* Fe2CoRh8 [C2/m]: r2SCAN density of states at the Fermi energy 0.99 per eV per atom
* MoMn3Ni12 [P4/mmm]: r2SCAN density of states at the Fermi energy 0.53 per eV per atom
* Ca2PdSn3 [Cm]: r2SCAN density of states at the Fermi energy 0.35 per eV per atom
* Ba2Pt3Zn6 [P-62m]: r2SCAN density of states at the Fermi energy 0.38 per eV per atom
* CrCo2Rh9 [P4/mmm]: r2SCAN density of states at the Fermi energy 0.89 per eV per atom
* SmCu4Ag [F-43m]: r2SCAN density of states at the Fermi energy 0.48 per eV per atom
* TiNb2B2 [P4/mbm]: r2SCAN density of states at the Fermi energy 0.64 per eV per atom
* Ba2NiGe3 [Fmmm]: r2SCAN density of states at the Fermi energy 0.70 per eV per atom
* Ba2Pd6SnGe [C2/m]: r2SCAN density of states at the Fermi energy 0.42 per eV per atom
* ZrCuP [P-6m2]: r2SCAN density of states at the Fermi energy 0.11 per eV per atom
* Sr2Pd3In2 [C2/m]: r2SCAN density of states at the Fermi energy 0.54 per eV per atom
* V4Cr2Zn3C3 [C2/c]: r2SCAN density of states at the Fermi energy 0.33 per eV per atom
* ordered Mg0.4Zn0.6 [Fdd2]: r2SCAN density of states at the Fermi energy 0.32 per eV per atom
* HfTiFeCo [F-43m]: r2SCAN density of states at the Fermi energy 0.38 per eV per atom
* Mg4Rh5Ga [P4/mmm]: r2SCAN density of states at the Fermi energy 0.40 per eV per atom
* Y20Si12C [P2/m]: r2SCAN density of states at the Fermi energy 0.52 per eV per atom